Calculated properties

r2SCAN+rVV10 gives Cl2-adsorbed hydroxylated α-Al2O3 (0001) surface, 15.3 bridging OH groups/nm² (0.73 intact molecules per nm²) a d_min(Cl_ads-O_surf) of 2.29 angstrom, a shortest H-bond distance r(H···Cl), surface O-H donor of 2.57 angstrom and a largest adsorption-induced change in Cl-Cl bond length of 0.098 angstrom.